Simulation summary

| Compound | Space group | Theory | Remark | Result |
|---|---|---|---|---|
| monoclinic H4LaNO8S2 | P2_1/m | r²SCAN | - | nitrogen electric field gradient (V_zz) 0.74 ×10²¹ V/m²; EFG asymmetry parameter η at the N site 0.84; unsigned quadrupole coupling constant (QCC) of N 0.364 MHz; highest-frequency N NQR line 0.350 MHz; lanthanum electric field gradient (V_zz) 11.8 ×10²¹ V/m²; EFG asymmetry parameter η at the La site 0.70 |
| monoclinic CeMgS3 | P2_1/m | r²SCAN shifted to the HSE06 gap | - | principal refractive index at 589 nm (axis inclined 11° to c) 2.93; index of refraction for b-polarized light (589 nm) 3.41; refractive index n at 17° from [100] (λ = 589 nm) 3.25 |
| rhombohedral As3S4Sc8Se | R-3m | r²SCAN | metallic, and in good metals electrons carry most of the heat | bulk-to-shear modulus ratio 1.53; longitudinal wave speed c_L 6.45 km s⁻¹; shear wave velocity 3.81 km s⁻¹; Debye sound velocity v_D 4.22 km s⁻¹; θ_D 470 K; theoretical minimum κ_L 1.1 W/mK |
| monoclinic Cu2(CH4N2S)(CN)2 | P2_1 | r²SCAN | - | elastic stiffness constant C46 -1.4 GPa |
| C22H28CuN2O10 | P-1 | r²SCAN+rVV10 | - | minimum hydrogen–carbon bond distance d_min 1.08 Å; minimum carbon–oxygen bond distance d_min 1.22 Å; minimum nitrogen–carbon bond distance d_min 1.34 Å; NN C–C separation 1.35 Å; minimum copper–oxygen bond distance d_min 1.92 Å |
| cubic K2NpO6Pb | Fm-3m | HSE | - | calculated band-gap energy 2.62 eV |
| trigonal O8SnSrV2 | P-3m1 | r²SCAN | - | formation energy relative to the convex hull 33 meV atom⁻¹; cohesive energy E_c 5.65 eV atom⁻¹; D_calc 3.93 g cm⁻³; E_form (SOC) -2.559 eV atom⁻¹ |
| cubic AgMgPtZn | F-43m | r²SCAN | - | ħω_p (intraband, unscreened) 8.09 eV; lowest plasmon energy 12.15 eV; negative of the ratio of the real to the imaginary part of the permittivity at 633 nm 4.2; solar absorptance of an opaque sample 19 %; visible light transmission (VLT) through a 10 nm film 56 %; average interband contribution to Im(ε) in the 800–2500 nm range 30 |